{"compound": "IrRu7Si8", "space_group": "Fmmm", "system": "neutral Si vacancy defect (v_Si) (next to 2 Ir and 6 Ru), 32-atom supercell, referenced to the pure elements", "method": "r²SCAN+SOC", "remark": "doubtful: it includes the strain energy of another functional's geometry", "ΔEf [eV]": -0.51}
{"compound": "AlIrSc2", "space_group": "P4/mmm", "method": "PET-OMat-S (machine-learned potential)", "stiffness matrix element C11 [GPa]": 131.4, "stiffness matrix element C12 [GPa]": 132.5, "stiffness matrix element C13 [GPa]": 76.18, "stiffness matrix element C33 [GPa]": 133.5, "stiffness matrix element C44 [GPa]": 84.37}